{"compound": "columbite calcium metaniobate", "method": "DD-r2SCANH with spin-orbit coupling", "calculated band gap [eV]": 6.23}
{"compound": "Cu16Ga15RuSe24S8", "space_group": "P1, triclinic", "method": "DFT (r2SCAN)", "largest atomic moment [μB]": 0.51, "magnetisation [T]": 0.00, "lead of parallel spins over the best other order [meV per magnetic atom]": -4}
{"compound": "(20-1)-oriented SrZnAl surface", "space_group": "C2/m, monoclinic", "method": "DFT (r2SCAN)", "surface energy [J/m²]": 0.56}
{"compound": "Ba24Sr11YbO36", "space_group": "Pmm2, orthorhombic", "method": "DFT (r2SCAN)", "remark": "the magnetic order is undecided", "net magnetic moment [μB per atom]": 0.00}
{"compound": "LiTa3O8", "space_group": "C2/c", "method": "r2SCAN+rVV10", "density [g/cm³]": 8.29, "energy above competing phases [meV/atom]": -9, "cohesive energy [eV/atom]": 7.20}
{"compound": "Ca8Nb7O19(AsO7)(O2)3", "space_group": "P1, triclinic", "method": "DFT (r2SCAN)", "volume [Å³ per atom]": 13.9}
{"compound": "lutetium scandate (LuScO3)", "space_group": "Ibca, orthorhombic", "method": "r2SCAN+rVV10", "net magnetic moment [μB per atom]": 0.00}
{"compound": "Bi7TiRu16O48", "space_group": "P-31m", "method": "DFT (r2SCAN)", "net magnetic moment [μB per atom]": 0.00}